Simulation summary

compound & space group & system & experiment & method & result \\
\hline
NiHg & Pm-3m & compare: mixture & - & PBE & PBE band gap 0.00 eV \\
Hf3N2S & P-6m2 & - & - & r2SCAN & volume 13.3 Å^3/atom \\
CsBi2ClF6 & C2/m & - & - & r²SCAN+rVV10 & mass density 6.58 g/cm^3; cohesive energy 3.76 eV per atom \\
NaPaXe2Br6 & Fm-3m & - & - & DD-r²SCANH with spin-orbit coupling & calculated bandgap 4.66 eV \\
CaLu2Te2Br4 & C2/m & start: r²SCAN & - & G0W0@r²SCAN & lowest direct Eg^QP (G0W0 from r2SCAN) 3.60 eV; Eg,dir − Eg (G0W0 on r2SCAN) 0.11 eV \\
BiPdTe & P-3m1 & - & - & r²SCAN+rVV10 & volume 25.5 Å^3/atom \\
SiB3N3H4 & P21/c & - & - & r²SCAN+rVV10 & formation energy -0.76 eV per atom \\
LiBF4 & I-4 & - & LiBF4 (orthorhombic): density = 1.967 g/cm³ & r²SCAN+rVV10 & mass density 1.96 g/cm^3; cohesive energy 5.08 eV per atom \\
Cs2KSb & P63/mmc & - & - & r²SCAN+rVV10 & formation energy -0.57 eV per atom \\
KAsSe2 & C2/c & - & - & r2SCAN & r2SCAN electronic dielectric constant 6.13 \\
La3CuGeO7 & P63 & - & - & HSE06 & calculated direct band gap 3.34 eV \\
SnSbTe & P3m1 & - & - & r2SCAN & calculated bandgap 0.00 eV \\